Calculations on a substitutional Ir impurity at the Ti site (Ir$_\text{Ti}$) in C11b Ti$_2$Pd (1 in 18) with DFT-r2SCAN yield a substitution energy of -0.28 eV. Calculations on WPt$_5$Cu$_4$ intermetallic (space group P4/mmm, No. 123) with r²SCAN+SOC (remark: doubtful: it includes the strain energy of another functional's geometry) yield a formation energy of -0.18 eV per atom.